First-principles data

compound & symmetry & case & method & remark & result \\
\hline
NaPoSSe & P2/c & (2+2) SL & PET-MAD-S 1.6 (machine-learned potential) & - & bulk modulus B 44 GPa \\
AgAlGaHgO$_{4}$ & P3m1 & (1+1) SL & WC & doubtful: it includes the strain energy of another functional's geometry & E$_{form}$ -1.65 eV/atom \\
BCRu$_{2}$ & P$\bar{6}$m2 & (3+3) SL & r2SCAN & - & volume per atom 10.0 Å3/atom \\
GeHf$_{2}$ & I4/mcm & - & r2SCAN-L & doubtful & near-Fermi-level density of states (DOS, window half-width ≈ 0.4 eV) 0.410 states/eV per atom \\
MgCdTeSe & Cm & 4 + 4 superlattice & r2SCAN & - & volume per atom 24.6 Å3/atom \\
Ca$_{4}$SeSr$_{2}$Te$_{5}$ & C2/m & - & r2SCAN & - & E$_{form}$ -2.00 eV/atom \\
Hf3Zr3Ge2N & P31m & 1 + 1 superlattice & r2SCAN & - & near-Fermi-level density of states (DOS, window half-width ≈ 0.4 eV) 0.707 states/eV per atom \\
ordered CdTe$_{0.5}$S$_{0.5}$Se$_{2}$ & C2/m & (1+1) SL & r2SCAN & - & E$_{form}$ -0.17 eV/atom \\
CuPSr & P$\bar{6}$m2 & - & PET-OMat-S (machine-learned potential) & - & polycrystalline shear modulus in the Voigt-Reuss-Hill approximation 48.15 GPa; Hill Young's modulus E$_{H}$ 115.0 GPa; elastic tensor component C$_{11}$ 155.6 GPa; elastic tensor component C$_{12}$ 32.90 GPa; elastic tensor component C$_{13}$ 19.76 GPa; elastic tensor component C$_{33}$ 116.6 GPa \\
AuSr$_{2}$ & Fm$\bar{3}$m & - & HSE06 & - & theoretical band-gap energy 0.00 eV \\
ordered Na$_{2}$Si$_{0.5}$Ge$_{0.5}$O$_{3}$ & Cm & (1+1) SL & HSE06 & - & m$_{e}$* 0.46 m0 \\
Ge$_{2}$Ru$_{2}$Zr & I4/mmm & - & PBEsol & - & elastic tensor component C$_{33}$ 279.3 GPa; elastic tensor component C$_{44}$ 48.32 GPa; maximum phonon frequency at Γ (simulation cell) 314.6 cm⁻¹; Poisson's ratio ν$_{H}$ in the Hill approximation 0.358; polycrystalline P-wave velocity 5.399 km s⁻¹; polycrystalline transverse sound velocity 2.535 km s⁻¹ \\